crystal & space group & system & method & remark & surface energy [J/m²] \\
\hline
antifluorite lithium selenide & - & (110) surface, 8.5-Å-thick slab & MS2 & doubtful: it includes the strain energy of another functional's geometry & 0.5 \\
Al$_{2}$Ni & #164 & (11$\bar{2}$0) surface, 8.3-Å-thick slab & MACE-MPA-0 (machine-learned potential) & - & 1.3 \\
PdAg$_{3}$ & #187 & (11$\bar{2}$0) surface, 7.0-Å-thick slab & DFT (r2SCAN) & - & 1.2 \\
CuPN$_{2}$ & #122 & (110) surface, 4.6-Å-thick slab & PBE+D4 & doubtful: it includes the strain energy of another functional's geometry & 1.9 \\
PtCdPb & #129 & (100) surface, 14.2-Å-thick slab & SevenNet-l3i5 (machine-learned potential) & - & 0.5 \\
BiSc$_{2}$N$_{3}$ & #71 & (010) surface, 7.2-Å-thick slab & DFT-PBE & - & 0.6 \\
NbSiC$_{2}$ & #160 & (11$\bar{2}$0) surface, 9.6-Å-thick slab & PET-MAD-S 1.6 (machine-learned potential) & - & 2.0 \\
YTaGa$_{6}$ & #107 & (100) surface, 6.0-Å-thick slab & DFT (r2SCAN) & doubtful: it includes the strain energy of another functional's geometry & 1.3 \\
ruthenium disulfide & #58 & (100) surface, 6.8-Å-thick slab & PET-OMat-S+D3(BJ) (machine-learned potential) & - & 2.0 \\
In$_{2}$GaAs$_{3}$ & #44 & (100) surface, 6.3-Å-thick slab & DFT-PBE & doubtful: it includes the strain energy of another functional's geometry & 0.5 \\
tantalum pentoxide & #65 & (010) surface, 13.1-Å-thick slab & LAK & doubtful: it includes the strain energy of another functional's geometry & 0.8 \\
In$_{3}$GaN$_{4}$ & #160 & (11$\bar{2}$0) surface, 8.6-Å-thick slab & PBEsol+D3 & doubtful: it includes the strain energy of another functional's geometry & 1.6 \\